{"formula": "cubic diamond (C)", "case": "vacancy next to beryllium on a lattice site, charge -1, spin 1/2, about Cs symmetry, nucleus: C with 3 C at 1.50 to 1.53 Å and 1 Be at 1.81 Å, 2.97 Å from the atom with the most spin, mean of 2 alike", "xc": "HSE", "principal ¹³C hyperfine coupling constant of smallest magnitude [MHz]": -15.8, "middle principal component of the carbon-13 HFC tensor (ordered by magnitude) [MHz]": -16.2, "¹³C hyperfine principal value A_zz (largest in magnitude) [MHz]": -35.6, "part of the ¹³C hyperfine constant a_iso due to core-electron spin polarization [MHz]": 7.14}